Crystal & Symmetry & System & Theory & Computed smallest direct gap [eV] \\
\hline
scandium molybdenum nitride ScMoN$_{3}$ & #40 & biaxially strained by +3% in the (100) plane & r2SCAN+rVV10 & 1.566 \\
YGe$_{2}$TaO$_{8}$ & #82 & - & B3LYP & 5.516 \\